Formula; Symmetry; System; Functional; Conduction-band density of states mass from G₀W₀ [m0]
Hg2GeTe4; Pc; start: r²SCAN, carriers: electrons; G0W0 from r2SCAN, with spin-orbit coupling where it matters, at 300 K; 0.08